r2SCAN+U predicts that RaCo3V2O8(OH)2 in #166 has an E_f of -2.0 eV/atom.

r²SCAN predicts that PdAgZnIn in F-43m has an E_f of -0.3 eV/atom.

r²SCAN gives NbCr2Pt8 in #71 an E_f of -0.4 eV/atom.

r²SCAN predicts that RbBe2AlF8 in #166 has an E_f of -3.6 eV/atom.